ωB97M-V/SMD//B3LYP-D4 predicts that the first transition state in the aqueous cleavage of the Ge-Ge bond of Ge(OH)3-GeH3 (a cluster model of germanium) by water (helped by H3PO4) (3 further explicit waters, etchant at 1 mol/L, associative path; at this point: Ge-O forms and H transfer) has a WBI of the Ge–Ge bond to the leaving group of 0.91, a central Ge atomic charge (IAO) of 1.30 e, a net atomic charge of the leaving Ge from IAO population analysis of 0.33 e and a WBI(Ge–O, forming) of 0.21. ωB97M-V/SMD//B3LYP-D4 gives the first intermediate in the aqueous cleavage of the Ge-Ge bond of GeH(GeH3)(OH)-GeH3 (a cluster model of germanium) by water (helped by NH3) (3 further explicit waters, etchant at 1 mol/L, associative path; at this point: adduct) a WBI of the Ge–Ge bond to the leaving group of 0.95, a central Ge atomic charge (IAO) of 0.57 e and a net atomic charge of the leaving Ge from IAO population analysis of 0.23 e.